Calculated properties

- monoclinic Zr3S5Se in Cm, same cell size and shape as Sn3S5Se: LDA theoretical bandgap energy 0.61 eV
- zinc-blende aluminum antimonide: HSE06 theoretical bandgap energy 1.79 eV; vs lab value: band gap 1.6 eV (zincblende, 0 K)
- monoclinic chromium gallium vanadium oxide CrGaV2O8 in C2/m: HSE06 theoretical bandgap energy 3.98 eV
- rhombohedral Cs2Ge2O3 in R-3m: HSE06 theoretical bandgap energy 1.81 eV